compound & space group & system & theory & remark & result \\
\hline
InGa3As4 & I-42m & - & r2SCAN+rVV10 & - & ρ_calc 5.44 g/cm^3; decomposition energy (negative if stable) 12 meV/atom; atomisation energy per atom 3.41 eV/atom \\
Sr2Zr7O16 & R-3 & - & HSE06 & - & calculated VBM–CBM gap 5.67 eV \\
Ta4O & I4/mmm & (111) surface & PBEsol & - & electron work function 3.65 eV \\
SrCaO2 & P4/mmm & - & r2SCAN & - & ρ_calc 4.26 g/cm^3; decomposition energy (negative if stable) 55 meV/atom; atomisation energy per atom 5.43 eV/atom \\
ordered In0.4Al0.6Sb & Cmc2_1 & - & r2SCAN+rVV10 & - & calculated minimum direct band gap 1.04 eV \\
NaTi3W2Fe2Co3As6 & P3m1 & - & r2SCAN & - & bulk modulus 115 GPa \\
Nb2B & Cmcm & - & r2SCAN & - & formation energy -0.55 eV/atom \\
BeHfO3 & R-3c & temperature: 300 & r2SCAN & - & κL along the highest-κ direction at 300 K (r2SCAN, BTE) 19.19 W m-1 K-1; mean κ_lat at 300 K with no phonon–isotope scattering (r2SCAN phonon BTE) 18.82 W m-1 K-1; four-phonon (4ph) share of scattering among the phonons responsible for heat transport at 300 K from the Peierls–Boltzmann equation in r2SCAN 3.9 %; r2SCAN BTE mean free path Λ50 at 50% thermal conductivity accumulation at 300 K 92.4 nm; κph,a (300 K, r2SCAN BTE) 18.45 W m-1 K-1; lattice contribution to the thermal conductivity along b at 300 K (Boltzmann transport, r2SCAN meta-GGA) 18.45 W m-1 K-1 \\
CuGaGeTe4 & I-4 & - & HSE06 & - & formation energy -0.27 eV/atom \\
Sr18NiTi8O36 & C2/m & - & r2SCAN & without LO-TO splitting & maximum zone-center phonon frequency (no LO-TO splitting) 816 1/cm \\
CaFeO3 (calcium ferrate(IV)) & P2_1/m & - & r2SCAN & - & volume per atom 10.6 Å^3/atom \\
Pb4Bi3Fe2Cr3O16 & Cm & - & r2SCAN+U & - & volume per atom 15.0 Å^3/atom \\
ordered HgAs0.75P1.25 & P1 & - & phonons at Γ and the response to a field (r2SCAN+rVV10) & - & static dielectric constant εs (AMSET input) 17.1; effective polar phonon energy 11 meV \\
NaSc2AsS2 & R-3m & - & r2SCAN+rVV10 & - & formation energy -1.85 eV/atom \\
La2RhIrO6 & C2/m & - & HSE06 & - & calculated VBM–CBM gap 1.79 eV \\
MgHgAs8 & P21 & temperature: 600, bands: hse06, carriers: electrons, doping: 19 & phonons at Γ and the response to a field (r2SCAN) & - & static dielectric constant εs (AMSET input) 22.2; effective polar phonon energy 9 meV \\